{"compound": "TaPt2", "space_group": "Cmcm", "system": "+0.75% uniaxial strain along [100]", "method": "HSE", "wavenumber of the lowest-lying optical phonon at the Brillouin zone centre (negative if imaginary) [cm^-1]": 48.33}
{"compound": "ScAlGe", "space_group": "P6̄2m, hexagonal", "method": "GGA-PBEsol", "wavenumber of the lowest-lying optical phonon at the Brillouin zone centre (negative if imaginary) [cm^-1]": 101.8, "phonon-limited basal-plane resistivity at 300 K [micro-ohm cm]": 110.6, "phonon-induced electrical resistivity in the c direction at 300 K [micro-ohm cm]": 64.39, "λe-ph": 0.470, "electronic MFP λe (T = 300 K) [nm]": 3.939}
{"compound": "Pt₃Ni₂In", "space_group": "P4/mmm, tetragonal", "method": "HSE", "remark": "doubtful: the result may have an error that comes from the set-up or the analysis", "wavenumber of the lowest-lying optical phonon at the Brillouin zone centre (negative if imaginary) [cm^-1]": -135.7}
{"compound": "Ga₅PAs₂Sb₂", "space_group": "Imm2, orthorhombic", "method": "HSE12s", "wavenumber of the lowest-lying optical phonon at the Brillouin zone centre (negative if imaginary) [cm^-1]": 53.35}